Computed values

Task: estimate the DFT-PBE result for CdZnS2 (P-4m2, tetragonal) (with the lattice vectors of CdZnSe2).
Answer: calculated E_gap 0.88 eV

Q: What does HSE06@PBE give for a 2D sheet of In3Al2GaSe6 (uniaxial ε = +1.5% along the shortest lattice translation)?
A: The calculated E_gap is 2.27 eV.

Task: estimate the r²SCANh result for Pb2HfTiO6 (P4mm, tetragonal) (under biaxial strain of +1.5% in the (100) plane, other dimensions fixed).
Answer: calculated E_gap 3.48 eV

Task: estimate the HSE06@PBE result for trigonal K2GeF6 (+1.5% axial strain in the [0001] direction).
Answer: calculated E_gap 8.44 eV